{"formula": "Zn-on-Hf substitutional defect near the amorphous HfO2/amorphous InGa3Zn2O8 heterointerface", "case": "site in the amorphous HfO2 film, 5.6 Å off interface 2, CN = 7 (O)", "xc": "DFT (r2SCAN)", "remark": "one site in one model; shallow levels aren't counted; includes a wider rearrangement of the stack", "equilibrium trap charge state with EF at Ev of a-InGa3Zn2O8 [e]": 0.00, "stable charge state at the CBM of amorphous InGa3Zn2O8 [e]": -2}